PBEsol+DMFT predicts that CrIr2 (space group C2/m) has a maximum long-time d-shell magnetic moment in the paramagnetic phase of 0.548 μ_B, a largest unscreened (instantaneous) d-shell local moment of 2.114 μ_B and a quasiparticle mass renormalization of 1.311. SG4 predicts that IrRhPt10 (space group I4/mmm) (at 4.5 GPa) has a volume per atom of 14.6 Å^3/atom. AM05 gives Nb2MoRu (space group Fm-3m) a volume per atom of 15.8 Å^3/atom. vdW-DF3-opt1 predicts that Sc3Pd2Mg (space group P4/mmm) has a DOS within ~0.2 eV of EF of 0.743 states/eV per atom. GGA-PBEsol predicts that HfSSe (space group Pnma) has a B0 of 84 GPa. HSE gives wurtzite CdS (space group P63mc) (+1% uniaxial strain along [0001]) a calculated lowest direct bandgap of 1.958 eV. When unstrained CdS (P63mc) is measured, the band gap is 2.4 eV (295 K). PET-OMat-S (machine-learned potential) predicts that Mg3BiI3 (space group Pm) has a B0 of 11 GPa. r²SCAN gives WMo2 (space group P4/mmm) (cell parameters taken from TaMo2) a DOS within ~0.2 eV of EF of 0.497 states/eV per atom, a direction-averaged ωp of 7.361 eV, an ab-plane unscreened plasma frequency of 7.380 eV, an unscreened plasma frequency along c of 7.324 eV, a mean ρ0 × λ over crystal directions of 7.520 10⁻¹⁶ Ω m² and an in-plane ρ0 × λ (⊥ c) of 7.558 10⁻¹⁶ Ω m². MACE-MPA-0 (machine-learned potential) predicts that Pb2HgSeTe2 (space group P1) has a volume per atom of 33.5 Å^3/atom. AM05 predicts that YSc3 (space group P6_3/mmc) has a calculated band gap of 0.00 eV. r²SCAN+SOC predicts that CaTlSbBr3Cl3 (space group P1) has a mh* (harmonic average over directions) of 1.613 m_0 and a ΔH_mix relative to CaTlSbCl6 (P312) and CaTlSbBr6 (P312) of -0.809 meV atom⁻¹. LC-ωPBE gives ordered Bi2Te0.5Se2.5 (space group Cm) a calculated lowest direct bandgap of 4.471 eV. WC gives MgZn3Cl8 (space group C2) a calculated band gap of 4.35 eV. HSE predicts that Ta5Mo (space group P-3m1) has a calculated band gap of 0.00 eV. PBEsol+D3 gives MgCd2S3 (space group P-3m1) a volume per atom of 18.8 Å^3/atom. LDA gives Ni3ZnSi2 (space group P6/mmm) an E_f of -0.44 eV per atom. GGA-PBEsol predicts that TiMo (space group Imma) has an E_f of -0.13 eV per atom. r²SCAN gives GaSn3C3N (space group Pm) a softest optical mode frequency at q = 0 (negative if unstable) of 100.1 cm-1. HSE predicts that MoNiAl2 (space group Fm-3m) (+3% biaxial (001) strain at constant perpendicular cell length) has a calculated band gap of 0.00 eV. LDA gives Ba2CaC3N6 (space group C2/m) a volume per atom of 17.1 Å^3/atom. HSE gives Mo7Rh (space group P4/mmm) a DOS within ~0.2 eV of EF of 0.818 states/eV per atom. HSE gives CaV2O6 (space group C2/m) an E_f of -2.73 eV per atom. In the lab, it shows a formation enthalpy of -2330 kJ/mol (298 K). SCAN0 gives RbKBaSnI6 (space group R3) a calculated band gap of 4.43 eV. r²SCAN gives NbNiCuAl (space group F-43m) a DOS within ~0.2 eV of EF of 0.531 states/eV per atom and an average vF of 3.951 10⁵ m/s. PET-OMat-S (machine-learned potential) predicts that MoTaNbC3 (space group P4mm) has an E_f of -0.34 eV per atom. PET-MAD-S 1.6 (machine-learned potential) predicts that Fr6H2BrCl3 (space group Cm) (ε_biax = +1.5% in the (100) plane) has a volume per atom of 41.4 Å^3/atom. LDA gives BaO4 (space group C2/c) a volume per atom of 12.9 Å^3/atom. GGA-PBEsol predicts that ordered CsLiMg0.5Zn0.5S2 (space group C222) has a me* of 0.28 m_0. HSE gives MgTi2Ir (space group Fm-3m) a DOS within ~0.2 eV of EF of 0.679 states/eV per atom and an average vF of 2.919 10⁵ m/s. r²SCAN+rVV10 predicts that Co2PdSn4 (space group R-3m) has a DOS within ~0.2 eV of EF of 0.557 states/eV per atom. r²SCAN+rVV10 gives Sc6Cr2InS3 (space group C2/m) (remark: not the ground state) a net magnetic moment μ of 0.67 μB per atom. vdW-DF-cx predicts that HfZrAuCu (space group Cmm2) has a DOS within ~0.4 eV of EF of 0.537 states/eV per atom.